Simulation summary

According to PBEsol on HSE06 geometries, the point defect Tc(Si) in 4H-SiC (4H polytype, charge +1, spin 1, on the quasi-cubic site of Si, about C3v symmetry, nucleus: Si with 4 C at 1.87 to 1.91 Å, 3.09 Å from the atom with the most spin, mean of 3 alike) (remark: the isotropic part lacks core polarization) has an isotropic ²⁹Si hyperfine coupling a of -24.9 MHz and an axial ²⁹Si hyperfine coupling b (A∥ = a + 2b) of -2.26 MHz.
According to HSE, the V(Si)-Bi(Si) complex in Si (charge 0, spin 1/2, about Cs symmetry, nucleus: Si with 4 Si at 2.36 Å, 6.66 Å from the atom with the most spin) (remark: the ground state is unsure; may be spin-contaminated; rough, as it's sensitive to the k-mesh; the isotropic part lacks core polarization) has an isotropic ²⁹Si hyperfine coupling a of 23.2 MHz and an axial ²⁹Si hyperfine coupling b (A∥ = a + 2b) of 4.21 MHz.
At the PBEsol on HSE06 geometries level, the Ti(Si)-C(Si) complex in β-Si3N4 (charge -3, spin 1/2, about C1 symmetry, nucleus: Si with 4 N at 1.67 to 1.76 Å, 3.32 Å from the atom with the most spin) (remark: the isotropic part lacks core polarization) shows an isotropic ²⁹Si hyperfine coupling a of -30.4 MHz and an axial ²⁹Si hyperfine coupling b (A∥ = a + 2b) of -1.59 MHz.